Computed values

compound, symmetry, case, functional, remark, effective mass of electrons [m₀]
MgSnSb2, I-42d, -, r²SCAN, -, 0.07
Ca6S5, C2/m, -, r²SCAN, doubtful, 0.62
ZrSnGe2O8, Cmmm, "(1,1) superlattice", PBEsol, -, 0.30
Hf2SiGeO8, P2/c, 2 + 2 superlattice, PBEsol, -, 0.58
NaAlTe2, P-3m1, -, r²SCAN, -, 0.33
BaGaBi, P3m1, -, GLLB-SC, -, 0.28
Ge2HfZrO6, Pc, "(2,2) superlattice", PBEsol, doubtful, 0.71
Mg2PN3, Cmc21, -, r²SCAN, -, 0.40
delafossite AgAlO2, R-3m, -, optB86b-vdW, -, 0.51
ZrPtSSe3, Cm, -, rev-vdW-DF2, -, 0.47
AlGaN2, P3m1, 2 + 2 superlattice, PBEsol, -, 0.24
Zn4TeSSe2, I-4, "(1,1) superlattice", r²SCAN, -, 0.14
SnPbO2, Pm, "(1,1) superlattice", r2SCAN+rVV10, -, 0.31
CsRbMg2Sb2, P4mm, -, HSEsol, -, 0.28
CaMgGeSiN4, I-4, "(1,1) superlattice", HSE06, -, 0.30
ordered Hg0.5Cd0.5Se, I-42d, -, HSE06, -, 0.05
Ga2AlInPAs3, Pm, "(3,3) superlattice", HSE06, -, 0.09
K2TaNbO6, R3m, "(1,1) superlattice", r²SCAN, -, 0.58
CdZn5S6, R3, -, r²SCAN, -, 0.19
Sr4BiSbBr2, P2/m, "(1,1) superlattice", r²SCAN, -, 0.25
Rb2K2AgAuP2, C2, 1 + 1 superlattice, r²SCAN, -, 0.37
LiTaO2, P63/mmc, -, TASK, -, 1.44
Fe2TiSi, Fm-3m, -, r²SCAN, doubtful, 1.25
CaCdSi2O6, P4/mmm, "(1,1) superlattice", r²SCAN, -, 0.60
Sr2SiGeO6, P4/mmm, "(1,1) superlattice", WC, -, 0.23
Mg2TiGeO6, C2/m, "(1,1) superlattice", r²SCAN, doubtful, 1.29
YBiO4, C2/c, -, r²SCAN, -, 0.36
BaSrIn2Sn2H2, Pc, "(2,2) superlattice", TASK, -, 0.06
ZnCN2, R-3m, -, PBEsol, -, 0.69
In3Ga3P4As2, C222, "(2,2) superlattice", PBEsol, -, 0.05
RbAgCdSe2, I-4m2, -, LDA, -, 0.10
ZrTiGe2O8, I-4m2, "(1,1) superlattice", MS2, -, 3.70